Mg2SnO4 (P4122); r2SCAN meta-GGA; shear modulus 75 GPa; Young's modulus 192 GPa
SnHgAg₂Te₃S (Cm, No. 8); HSE06 hybrid DFT; theoretical band gap 0.52 eV
Al₂CoMn (P4/mmm, No. 123), neutral manganese vacancy (V_Mn); r2SCAN meta-GGA; change of the net moment by a vacancy -2.7 μB
MgGaAlSe4 (I-4), (101) surface; r2SCAN meta-GGA (remark: may be polar); surface energy 0.50 J/m2
AlMn₅(010) (Cmmm, No. 65); r2SCAN meta-GGA (remark: on the Mn side of (010), with the saddle 0.17 eV below the gas); barrier to splitting gaseous N2 in r2SCAN 0.00 eV
Al₂RbGe₂ (I4/mmm, No. 139); r2SCAN meta-GGA; net magnetic moment 0.00 μB/atom
CaGe(010) (Cmcm, No. 63); r2SCAN meta-GGA; work function 1.99 eV
Ba₄NaB₃N₆ (Im3̄m, No. 229); r2SCAN meta-GGA; formation energy -1.19 eV/atom
PtGe₆₄(101̄1) (R3̄m, No. 166); r2SCAN meta-GGA; surface energy 0.97 J/m2
Ca3Cd3Ga8 (Immm); r2SCAN meta-GGA; formation energy -0.41 eV/atom
Nb₁₆V₁₅O₈₀Se (Cm, No. 8); r2SCAN meta-GGA; net magnetic moment 0.00 μB/atom
RbYSe2 (R-3m), As on Se's site; r²SCAN+rVV10, against HSE06's band edges; defect's deepest level, from the nearer band edge 1.17 eV; defect's acceptor level, above the valence-band top 1.17 eV
Ir₂AgO₆ (P3̄1m, No. 162), ion: Ag, by: vacancy, directions: 1; r²SCAN (on a learned potential's structures, which DFT didn't relax again where its forces were small, with any size correction from that potential's own relaxations); migration barrier for Ag by vacancies along the easiest path 2.18 eV
NiLuSi₂(131) (Cmcm, No. 63), NSP calculation; r2SCAN meta-GGA; work function 4.20 eV
PdRh₂₄Co₂₃As₂₄ (Pm, No. 6); r2SCAN meta-GGA; volume 13.0 Å³/atom
Ga₅Pd₂Sc₅(010) (Immm, No. 71); DFT (PBEsol); surface energy 1.39 J/m2